{"compound": "tantalum diffusion along the coincidence-site-lattice interface between iridium (111) and titanium-terminated TiN(111)", "system": "commensurate 16:13 interface supercell, rotated 13.9°, TiN strained 0.8%/0.8%", "method": "RPBE", "remark": "the same calculation in r2SCAN missed its lab check; an idealized interface", "energy of substitutional Ta relative to the lowest-energy Ta configuration there [eV]": 0.00}
{"compound": "diffusion of Ta within the plane of the Σ3 (112)/[1-10] symmetric tilt GB of FCC Rh", "method": "RPBE", "remark": "the same calculation in r2SCAN missed its lab check", "energy of substitutional Ta relative to the lowest-energy Ta configuration there [eV]": 0.00, "energy difference between the substitutional Ta–vacancy pair on Rh sites and the most stable state of Ta there [eV]": 1.31, "excess energy of interstitial or interstitialcy Ta over the most favorable Ta state there [eV]": 2.58}